Computed values

DFT-HSE06 predicts that a B atom occupying a Ga lattice site adjacent to an As atom occupying a N lattice site (BGa–AsN) in wurtzite gallium nitride (charge +1, spin 1/2, about Cs symmetry, nucleus: Ga with 4 N at 1.93 to 2.01 Å, 4.77 Å from the atom with the most spin, mean of 2 alike) (remark: the isotropic part lacks core polarization) has a principal ⁶⁹Ga hyperfine value (smallest in size) of 4.42 MHz, a principal ⁶⁹Ga hyperfine value (middle in size) of 5.01 MHz and a principal ⁶⁹Ga hyperfine value (largest in size) of 26.5 MHz.